When trigonal CrCdInF6 (P312, trigonal) is calculated with HSE06 (remark: without LO-TO splitting), the maximum zone-center phonon frequency (no LO-TO splitting) is 510 cm⁻¹.

When rhombohedral BaCa3Ge8 (R32, rhombohedral) (uniaxially strained by -4.5% along [0001]) is calculated with N12 (remark: without LO-TO splitting), the maximum zone-center phonon frequency (no LO-TO splitting) is 254 cm⁻¹.